- free pair of neutral nickel and tungsten atoms, lowest electronic state found, classical scattering, repulsive part of the potential, vs. center-of-mass energy: scalar-relativistic LDA (remark: not checked against measurements) momentum-transfer cross section (at 100 eV) 3.94 Å², momentum-transfer cross section (at 300 eV) 2.63 Å², momentum-transfer cross section (at 1000 eV) 1.56 Å², momentum-transfer cross section (at 3000 eV) 0.879 Å²
- free pair of neutral potassium and rhenium atoms, lowest electronic state found, classical scattering, repulsive part of the potential, vs. center-of-mass energy: scalar-relativistic PBE0 (remark: not checked against measurements) momentum-transfer cross section (at 100 eV) 4.25 Å², momentum-transfer cross section (at 300 eV) 2.64 Å², momentum-transfer cross section (at 1000 eV) 1.45 Å², momentum-transfer cross section (at 3000 eV) 0.752 Å²
- free pair of neutral zinc and iridium atoms, lowest electronic state found, classical scattering, repulsive part of the potential, vs. center-of-mass energy: scalar-relativistic MP2 (remark: not checked against measurements; less sure, as one determinant describes the pair poorly) momentum-transfer cross section (at 100 eV) 4.44 Å²
- free pair of neutral sulfur and bismuth atoms, lowest electronic state found, classical scattering, repulsive part of the potential, vs. center-of-mass energy: scalar-relativistic CCSD(T) (remark: not checked against measurements; less sure, as one determinant describes the pair poorly) momentum-transfer cross section (at 3000 eV) 0.763 Å²